DFT results

crystal	space group	case	method	remark	result
In₆SSe₃Te₂	Cm, no. 8	-	DFT (LDA)	doubtful: the gap is so narrow that the bands may be inverted	electron band mass 0.07 mₑ
ZrPtGe	F-43m	-	PET-MAD-S 1.6+D3(BJ) (machine-learned potential)	without LO-TO splitting	highest optical phonon frequency at Γ 210 cm^-1
ordered Ba₀.₈Ca₀.₂O	I4/mmm, no. 139	+0.8% (100) biaxial strain	rigid-ion Morse (force field)	-	cell volume per atom 19.7 Å^3/atom
HfO₄Te	Cmmm, no. 65	-	DFT-PBE	-	formation enthalpy -2.15 eV/atom
Ba₂O₉SnSrZr₂	P3m1, no. 156	at 8 GPa	DFT-PBE	-	relative volume variation -4.770 %
ReSeTe	P3̄m1, no. 164	-	HSE03	-	largest atomic spin magnetic moment 0.893 μB
Fe3ZnC	Pm-3m	-0.8% biaxial strain in the (001) plane	DFT-r2SCAN	-	calculated Eg 0.00 eV
γ-NOTa	-	-0.8% (001) biaxial strain	DFT-r2SCAN	-	electron band mass 1.11 mₑ